First-principles data

Within r2SCAN, Hf2Cu2SnSiP2 (P-4m2) is found to have a heat of formation of -0.55 eV per atom.
CuPdSn (I4/mmm) was studied in r2SCAN+SOC (remark: doubtful: it includes the strain energy of another functional's geometry), where its heat of formation equals -0.23 eV per atom.
Within PET-MAD-S 1.6+D3(BJ) (machine-learned potential), Rb2Al2BiAsH2 (Pm) (1/1 superlattice) is found to have a heat of formation of -0.45 eV per atom.
Within HSE06, CdZn2Bi2 (P-3m1) (remark: doubtful: it includes the strain energy of another functional's geometry) is found to have a heat of formation of 0.07 eV per atom.
Within mBEEF, AlB2-type yttrium disilicide (remark: doubtful: it includes the strain energy of another functional's geometry) is found to have a heat of formation of -0.45 eV per atom.
Mg2C (Fm-3m) was studied in PBEsol+D3, where its heat of formation equals 0.21 eV per atom.
Cs2PtH2 (I4/mmm) was studied in vdW-DF2, where its heat of formation equals -0.48 eV per atom.
Within r2SCAN, TiVB2 (C2/m) (2/2 superlattice) is found to have a heat of formation of -0.88 eV per atom.
Hf4Cr2ZnCd (Pmmm) (2 + 2 superlattice) was studied in MACE-MPA-0 (machine-learned potential), where its heat of formation equals -0.02 eV per atom.
Within r2SCAN, Ta3Sb (Pm-3n) is found to have a heat of formation of -0.16 eV per atom.
Sr2FeRuO6 (Fm-3m) was studied in OFR2 (remark: doubtful: it includes the strain energy of another functional's geometry), where its heat of formation equals -2.01 eV per atom.
YPtSiGe (Amm2) (1 + 1 superlattice) was studied in r2SCAN, where its heat of formation equals -0.96 eV per atom.
Within r2SCAN, diindium sulfide (Cmcm) is found to have a heat of formation of -0.41 eV per atom.
Within PET-OMat-S (machine-learned potential), ScCu2Ag2Sn (P-4m2) (2/2 superlattice) (remark: doubtful: it relaxed to a cell whose proportions differ from the given one's by over 8%) is found to have a heat of formation of -0.12 eV per atom.
Nb2Co2SiGe (Pmc2_1) (4/4 superlattice) was studied in MACE-MPA-0 (machine-learned potential), where its heat of formation equals -0.60 eV per atom.
CuCd5 (P4/mmm) was studied in LDA (remark: doubtful: it includes the strain energy of another functional's geometry), where its heat of formation equals 0.09 eV per atom.
Mg2TaPd3 (P4/mmm) was studied in PBEsol, where its heat of formation equals -0.55 eV per atom.
Within PET-OMat-S (machine-learned potential), FeCoPt6 (Fm-3m) (1/1 superlattice) is found to have a heat of formation of -0.14 eV per atom.
Hf4CN2 (I-4m2) was studied in r2SCAN, where its heat of formation equals -1.47 eV per atom.
LiSmTe2 (R-3m) was studied in PBEsol, where its heat of formation equals -1.19 eV per atom.
Within PET-OMat-S (machine-learned potential), TaCuNiPd (Pmm2) (2 + 2 superlattice) is found to have a heat of formation of -0.23 eV per atom.
Co6NiPt (P4/mmm) (2/2 superlattice) was studied in MACE-MPA-0 (machine-learned potential), where its heat of formation equals 0.01 eV per atom.
Co4PdPtNi6 (P3m1) (1/1 superlattice) was studied in LDA (remark: doubtful: it includes the strain energy of another functional's geometry), where its heat of formation equals 0.09 eV per atom.
MgFePt2 (Pmmm) was studied in PBEsol, where its heat of formation equals -0.45 eV per atom.
Al6BiSbTe4 (P4/nmm) (2 + 2 superlattice) was studied in BEEF-vdW (remark: doubtful: it includes the strain energy of another functional's geometry), where its heat of formation equals -0.05 eV per atom.
Mo2FeCoIr4 (Pmmm) (1/1 superlattice) was studied in PBEsol, where its heat of formation equals -0.20 eV per atom.
Within r2SCAN, YSiGe (I-4m2) (1/1 superlattice) is found to have a heat of formation of -0.57 eV per atom.
Within r2SCAN, Bi2VSbO8 (P2/c) (2 + 2 superlattice) is found to have a heat of formation of -1.80 eV per atom.
RuCoCuGa (P4mm) was studied in HSE06 (remark: doubtful), where its heat of formation equals -0.04 eV per atom.
Within PBEsol, MnPt4Ni3 (I4/mmm) is found to have a heat of formation of -0.18 eV per atom.
Within r2SCAN+D3(BJ)-ATM, Ta4VW (Pmmm) (2/2 superlattice) is found to have a heat of formation of -0.02 eV per atom.
Within rev-vdW-DF2, GeSeS (Pc) (1/1 superlattice) is found to have a heat of formation of -0.30 eV per atom.